Calculated properties

initially clean NbN(100) after adsorption of 15.5 H atoms per nm², surface area of 0.78 nm² per cell by r²SCAN+rVV10 (remark: a rebuilt layer, which a real surface needn't reach; from a provisional projection) => ⟨ICOHP⟩ of H–N bonds, added H bound to 1 N -8.85 eV, ICOBI bond index of the H–N bonds, averaged over added H with N coordination number 1 0.85
originally adsorbate-free β-Si3N4(10-10) following uptake of 1.5 H atoms nm⁻², surface area of 1.32 nm² per cell by r²SCAN+rVV10 (remark: from a provisional projection) => ⟨ICOHP⟩ of H–N bonds, added H bound to 1 N -8.61 eV, ICOBI bond index of the H–N bonds, averaged over added H with N coordination number 1 0.81